Computed values

Calculations on Rh_i in monoclinic hafnia (total magnetic moment 0 μB for q = +3 and 1 μB for q = +2) with DD-r2SCAN (remark: a lower electronic state was found; from an extrapolated curve; such barriers missed their lab check, and real ones can be far lower) yield a classical barrier to electron trapping by the defect in charge state +3, from configuration-coordinate curves of 1.26 eV.